Formula, Space group, System, Method, Remark, Result
TiSiO4, #65, -, SCAN, doubtful: it includes the strain energy of another functional's geometry, enthalpy of formation -3.12 eV per atom
RuCuAl2, #67, "(110) slab, 6.5 Å film", DFT-PBE, -, surface formation energy 1.62 J m⁻²
Mo3S4Se2, -, "chlorine substitutional on sulfur (site 3 of 4) in a sheet, 1 in 12", DFT-PBE, -, "a 3.232 angstrom; cell length b 16.81 angstrom; thickness between the outermost atoms 3.317 angstrom; doped-site bond distance d_avg, averaged over the 3 nearest neighbours 2.587 angstrom; per-atom area change ΔA/A_0 0.405 %"
Hf3SnS6Se2, -, sheet, hybrid DFT (HSE06), -, conduction band minimum below the vacuum level 5.86 eV
Ti2CO2, #119, -, GLLB-SC, -, calculated bandgap energy 1.94 eV
TaNbRu2, #123, "tungsten substitutional on tantalum, 1 in 8", DFT-PBE, -, ΔE_sub 1.21 eV
HfZr2W3N6, #143, -, PET-MAD-S 1.6 (machine-learned potential), -, K_0 284 GPa
FeNiSi2, P21, "(100) surface, 4.5 Å film", DFT-PBE, doubtful, valence band maximum below the vacuum level 4.86 eV